Simulation summary

barium lead titanium oxide BaPbTi2O6 [Amm2, #38], pressurized to 20 GPa; PBEsol (remark: without LO-TO splitting); ω_max(Γ) 798 cm⁻¹
WAu8 intermetallic [I4/mmm, #139]; MACE-MPA-0 (machine-learned potential) (remark: doubtful: it relaxed to a cell whose proportions differ from the given one's by over 8%; without LO-TO splitting); ω_max(Γ) 123 cm⁻¹
molybdenum niobium nitride Mo4NbN4 [I4/m, #87]; MACE-MPA-0 (machine-learned potential) (remark: without LO-TO splitting); ω_max(Γ) 483 cm⁻¹
Sc2CuIn3 intermetallic [P3m1, #156]; PBEsol (remark: without LO-TO splitting); ω_max(Γ) 223 cm⁻¹
Mo3IrN [Pm-3m]; PBEsol (remark: without LO-TO splitting); ω_max(Γ) 658 cm⁻¹
PdCu4 intermetallic [C2/m, #12]; EAM (force field) (remark: without LO-TO splitting); ω_max(Γ) 245 cm⁻¹
potassium palladium selenide K2PdSe2 [Cmc21, #36]; MACE-MPA-0 (machine-learned potential) (remark: without LO-TO splitting); ω_max(Γ) 220 cm⁻¹
MgSnSi2O7 [C2, #5]; rigid-ion Morse (force field) (remark: without LO-TO splitting); ω_max(Γ) 1002 cm⁻¹